formula  symmetry  case  functional  remark  result
α-quartz SiO2  No. 154  Pb(Si) center  r2SCAN  -  no. of unpaired e⁻ (charge +1) 1; no. of unpaired e⁻ (charge 0) 0.0; no. of unpaired e⁻ (charge -1) 1; no. of unpaired e⁻ (charge -2) 0.0; μ_Pb in the PAW sphere at defect charge state q = -1 0.24 μB
2H-MoS2  No. 194  Fe(i) center  r2SCAN+rVV10  a lower state may be missing  no. of unpaired e⁻ (charge +2) 4; no. of unpaired e⁻ (charge +1) 3; no. of unpaired e⁻ (charge 0) 2; no. of unpaired e⁻ (charge -1) 1; no. of unpaired e⁻ (charge -2) 0.0; μ_Fe in the PAW sphere at defect charge state q = +2 3.36 μB
trigonal NbLiO3  -  H(i) center  r2SCAN  a lower state may be missing  no. of unpaired e⁻ (charge +1) 0.0; no. of unpaired e⁻ (charge 0) 1; no. of unpaired e⁻ (charge -1) 0.0
Si2ON2  No. 36  Ta(Si) center  r2SCAN  the spin is unsure  no. of unpaired e⁻ (charge +1) 0.0; no. of unpaired e⁻ (charge 0) 1; no. of unpaired e⁻ (charge -2) 1; no. of unpaired e⁻ (charge -3) 0.0; no. of unpaired e⁻ (charge -4) 1
fluorite CeO2  -  Ga(Ce) center  r2SCAN  -  no. of unpaired e⁻ (charge +3) 0.0; no. of unpaired e⁻ (charge +2) 1; no. of unpaired e⁻ (charge +1) 0.0; no. of unpaired e⁻ (charge -1) 0.0; μ_Ga in the PAW sphere at defect charge state q = +2 -0.01 μB
β-Si3N4  -  Ti(i) center  r2SCAN  the spin is unsure; a lower state may be missing  no. of unpaired e⁻ (charge +3) 1; no. of unpaired e⁻ (charge +2) 2; no. of unpaired e⁻ (charge +1) 3; no. of unpaired e⁻ (charge 0) 2; no. of unpaired e⁻ (charge -1) 1; μ_Ti in the PAW sphere at defect charge state q = +3 0.95 μB
A-La2O3  -  Ti(i) center  r2SCAN  the spin is unsure; a lower state may be missing  no. of unpaired e⁻ (charge +4) 0.0; no. of unpaired e⁻ (charge +2) 2; no. of unpaired e⁻ (charge +1) 3; no. of unpaired e⁻ (charge 0) 2
ferroelectric TaLiO3  -  Al(i) center  r2SCAN  a lower state may be missing; the guest may have taken a host atom's site  no. of unpaired e⁻ (charge +3) 0.0
gamma-InSe  No. 160  As(i) center  r2SCAN+rVV10  the spin is unsure; a lower state may be missing  no. of unpaired e⁻ (charge +1) 0.0; no. of unpaired e⁻ (charge 0) 1; no. of unpaired e⁻ (charge -1) 0.0; μ_As in the PAW sphere at defect charge state q = 0 0.33 μB
ordered Ga0.125Al0.875N  No. 8  Si(N) center, chemically ordered alloy, host site 2a with 3 Al/1 Ga coordination, d_avg = 1.91 Å  r2SCAN  the spin is unsure  no. of unpaired e⁻ (charge +5) 0.0; no. of unpaired e⁻ (charge +3) 0.0; no. of unpaired e⁻ (charge +2) 3; no. of unpaired e⁻ (charge +1) 2; no. of unpaired e⁻ (charge 0) 1; no. of unpaired e⁻ (charge -1) 0.0
zinc-blende AlP  F-43m  As on Al's site  r2SCAN  -  no. of unpaired e⁻ (charge +2) 0.0; no. of unpaired e⁻ (charge +1) 1; no. of unpaired e⁻ (charge 0) 0.0; μ_As in the PAW sphere at defect charge state q = +1 0.10 μB
β-Ga2O3  No. 12  Mo(Ga) center, Wyckoff position 4i, 4-fold coordinated by O, average bond length 1.85 Å  r2SCAN  the spin is unsure  no. of unpaired e⁻ (charge +3) 0.0; no. of unpaired e⁻ (charge +2) 1; no. of unpaired e⁻ (charge +1) 2; μ_Mo in the PAW sphere at defect charge state q = +2 0.82 μB; μ_Mo in the PAW sphere at defect charge state q = +1 1.64 μB